SiO2(101) (α-cristobalite, 4.9 single silanols/nm²), band of the rock of CH2 bonded to C and N (mixed with the rock of CH3 bonded to C; the higher in wavenumber of 2 such; one mode per cell) at the reacting site after the step O-SiMe3* + SiH2(NEt2)2 → O-SiH2(NEt2)* + SiMe3(NEt2) (earlier: SiMe3(NMe2) binds at O-H and loses NMe2 as HNMe2), 1.6 nm² cell
functional: PBEsol
remark: such values missed their lab check in r2SCAN+rVV10; the product may have lower forms
ω_harm: 1168 cm^-1

rhombohedral LaAlO3 in R-3c, Mg on Al's site next to N on O's site, charge +4, C1 symmetry, local vibrational mode: the 2nd highest of 4 found about its light atoms, mainly a stretch of O-N
functional: PBEsol at r2SCAN's lattice
remark: its lab check passed, but had no case like this
harmonic vibrational wavenumber: 1088 cm^-1

bare Ir(111), band of the antisymmetric Ti-N stretch of N bonded to two C, Ir and Ti (mixed with the skeletal bend at N bonded to two C, Ir and Ti; one mode per cell) at the reacting site after the step Ti(NMe2)4 → Ti(NMe2)3* + NMe2*, 1.0 nm² cell
functional: PBEsol
remark: such values missed their lab check in r2SCAN+rVV10; the product may have lower forms
ω_harm: 539 cm^-1

hydroxylated α-Al2O3(0001) with a bridging OH density of 15.3 nm⁻², band of the C-C stretch of CH bonded to two C and Ru (mixed with the bend of CH bonded to two C and Ru; the lower in wavenumber of 2 such; 2 modes per cell) at the reacting site after the step O-H* + Ru(EtCp)2 → O-Ru(EtCp)* + EtCpH, 1.4 nm² cell
functional: rev-vdW-DF2
remark: such values missed their lab check in r2SCAN+rVV10; the product may have lower forms
intensity-weighted ⟨ν̃_harm⟩: 1355 cm^-1

otherwise H-covered Si(110), band of the rock of SiH2 bonded to Ge and Si (mixed with the rock of SiH3 bonded to Si; one mode per cell) at the reacting site after the step Si2H6(g) → Si2H5* + H* (at two bonded surface atoms (bare Si and bare Ge)), 1.3 nm² cell
functional: r2SCAN+rVV10
remark: the product may have lower forms; less sure, as it couples to atoms that were held
ω_harm: 328 cm^-1
harmonic frequency with H replaced by D: 239 cm^-1

bare (100) surface of TiN, band of the Mo-O stretch of O bonded to Mo and Ti (the higher in wavenumber of 2 such; one mode per cell) at the reacting site after the step MoO2Cl2 → MoO2Cl* + Cl*, 1.2 nm² cell
functional: PBEsol
remark: such values missed their lab check in r2SCAN+rVV10; the product may have lower forms
ω_harm: 799 cm^-1

bare Mo(110), band of the antisymmetric C-H stretch of CH3 bonded to O (2 modes per cell) at the reacting site before the step OMe* + H* → MeOH (earlier: MeOH dissociates at a bond to H), 1.1 nm² cell
functional: rev-vdW-DF2
remark: such values missed their lab check in r2SCAN+rVV10
intensity-weighted ⟨ν̃_harm⟩: 3010 cm^-1

cubic Y2O3, Ge atom occupying an Y lattice site next to a Si atom occupying an Y lattice site, charge 0, C1 symmetry, local vibrational mode: the 2nd highest of 4, mainly a stretch of O-Si
functional: HSE06 at r2SCAN's lattice
remark: its lab check passed, but had no case like this
harmonic vibrational wavenumber: 794 cm^-1

4H-SiC in P63mc, C antisite on the Si site next to a Ga atom occupying a Si lattice site, 4H polytype, charge 0, Cs symmetry, local vibrational mode: the 2nd highest of 3, in a phonon gap
functional: RPBE at r2SCAN's lattice
remark: its lab check passed, but had no case like this
harmonic vibrational wavenumber: 688 cm^-1

zinc-blende AlAs in F-43m, Be atom occupying an Al lattice site next to an As vacancy, charge -1, Cs symmetry, local vibrational mode: the 3rd highest of 3, in a phonon gap
functional: r²SCAN
remark: its lab check passed, but had no case like this
harmonic vibrational wavenumber: 291 cm^-1
harmonic mode frequency ω (64-site supercell, Brillouin zone sampled at one point): 284 cm^-1

amorphous InGaZnO4 with a surface OH density of 6.9 nm⁻², gain peak (mostly the O-H stretch of OH bonded to two Zn) in the infrared difference spectrum (after less before, reacting groups only, field normal to the surface, 20 cm-1 line width) of the step O-H* + O-SiH3* → (O)2SiH2* + H2 (earlier: SiH3(NiPr2) binds at O-H and loses NiPr2 as HNiPr2), 1.2 nm² cell
functional: r2SCAN+rVV10
remark: such values missed their lab check in r2SCAN+rVV10; one small patch, and a learned potential made the glass; the product may have lower forms
ω_harm: 3769 cm^-1

Ge-I, substitutional In next to substitutional Si, at the measured lattice, charge -1, C3v symmetry, local vibrational mode: the highest of 2, 2-fold degenerate
functional: HSE06
harmonic mode frequency ω (64-site supercell, Brillouin zone sampled at one point): 404 cm^-1